DFT results

Ba$_2$NiH$_5$ (Pmn2$_1$) was studied in DFT-r2SCAN, where its net moment equals 0.0 μB/atom.
HgSe (P6422) was studied in DFT-PBE, where its net moment equals 0.0 μB/atom.
Within DFT-PBE, LiCr(CN$_2$)$_2$ (C2/c) is found to have a volume of 10 Å³/atom.
Within r2SCAN+rVV10, ZnGaAlTe4 (I-4) is found to have a density of 5.28 g/cm³, an energy above competing phases of 1 meV/atom and a cohesive energy of 3.14 eV/atom.
CsK2Au3Bi2 (C2/m) was studied in r2SCAN+rVV10, where its density equals 7.47 g/cm³, its energy above competing phases equals 35 meV/atom and its cohesive energy equals 2.80 eV/atom.
Within r2SCAN+rVV10, L-antimony(III) oxyfluoride is found to have a lowest optical vibration at Γ of 44 cm⁻¹ and a highest vibration at Γ, with the longitudinal shift of 664 cm⁻¹.
CaSnS$_2$ (I4$_1$/amd) was studied in vdW-DF-cx, where its volume equals 23 Å³/atom.
ZnSi$_4$P$_4$Br$_2$ (R$\bar{3}$m) was studied in DFT-r2SCAN, where its computed band gap equals 1.0 eV.
Rb$_2$LuInBr$_6$ (P2$_1$) was studied in DFT-HSE06, where its computed band gap equals 4.2 eV.
lithium lutetium silicate (Pbcn) was studied in DFT-HSE06, where its net moment equals 0.0 μB/atom.
Within DFT-r2SCAN, Li$_2$GeTeO$_6$ (C2) is found to have a bulk modulus of 99 GPa.
CeIrPt$_2$B (P4mm) was studied in DFT-r2SCAN, where its net moment equals 0.0 μB/atom.
Within r2SCAN+rVV10, ZnPdF$_6$ (R$\bar{3}$) is found to have a shear modulus of 32 GPa and a Young's modulus of 79 GPa.
Ni$_2$FeOF$_5$ (P$\bar{4}$2$_1$m) was studied in r2SCAN+U, where its largest atomic moment equals 3.91 μB, its magnetisation equals 0.00 T and its lead of parallel spins over the best other order equals -49 meV per magnetic atom.
Within DFT-r2SCAN, NaBa$_3$CoVO$_8$ (P3m1) is found to have a largest atomic moment of 2.91 μB, a magnetisation of 0.00 T and a lead of parallel spins over the best other order of -18 meV per magnetic atom.
Within DFT-r2SCAN, CsCrO2 (Pnma) is found to have an energy of formation of -1.9 eV/atom.
Within r2SCAN+U, Na$_2$FeO$_3$ (C2/c) is found to have a computed least direct gap of 1.07 eV.
La$_4$Cr$_3$O$_6$I$_6$ (Pm) was studied in r2SCAN+U, where its volume equals 25 Å³/atom.
Ni2F5 (C2/c) was studied in DFT-PBE, where its volume equals 12 Å³/atom.
Ac2MgTiO6 (R-3) was studied in DFT-r2SCAN, where its density equals 8.14 g/cm³, its energy above competing phases equals -58 meV/atom and its cohesive energy equals 6.61 eV/atom.
Within r2SCAN+rVV10, Ti$_5$MoCu$_2$ (P4mm) is found to have a volume of 15 Å³/atom.
Ca$_4$MnO$_5$ (I4/m) (double counting: following, kelvin: 600) was studied in PBEsol+DMFT at 600 K, where its magnetic ions' share of the states at the poorer edge of the gap by DMFT, taken as 0 if there is no gap or a wide band sets it equals 10 % and its mean lasting moment of the Mn atoms by DMFT equals 4.9 μB.
Within DFT-r2SCAN, Na$_2$CrAs$_2$ (I$\bar{4}$2d) is found to have a largest atomic moment of 2.60 μB, a magnetisation of 0.20 T, a size of the spin polarisation at Fermi level of 100 % and a lead of parallel spins over the best other order of 119 meV per magnetic atom.
Within r2SCAN fit to orders, Monte Carlo, perovskite YTiO$_3$ is found to have a Curie temperature by the fit to orders of 133 K. Experiment gives it a Curie temperature of 30 K (perovskite).
Within DFT-r2SCAN, BiRhO3 (Pnma) is found to have a density of 9.82 g/cm³, an energy above competing phases of 25 meV/atom and a cohesive energy of 4.32 eV/atom.
Within PET-MAD, by heating in classical dynamics, Ba$_2$LaBiO$_6$ (Fm$\bar{3}$m) (temperature: 1600) is found to have a temperature of its mean structure's first change of symmetry in dynamics under a universal potential of 350 K.
rubidium tetrafluoroferrate(III) (P$\bar{6}$m2) was studied in r2SCAN+U, where its density equals 2.42 g/cm³ and its energy above competing phases equals 81 meV/atom.
Within r2SCAN+rVV10, hafnium oxysulfide (P3m1) is found to have a net moment of 0.0 μB/atom.
CaSc$_2$I$_6$ (P312) was studied in DFT-HSE06, where its computed least direct gap equals 1.60 eV.
Within DFT-r2SCAN, RbAgTa$_2$O$_6$ (Fm$\bar{3}$m) is found to have a density of 8.48 g/cm³ and a cohesive energy of 6.18 eV/atom.
Within DFT-PBE, Au$_2$ZnAl (P$\bar{3}$m1) is found to have a net moment of 0.0 μB/atom.
Within r2SCAN+U, SmMoO$_3$ (R3c) is found to have a largest altermagnetic splitting of 0.15 eV and a lead of the best altermagnetic order over the best other of 18.6 meV per magnetic atom.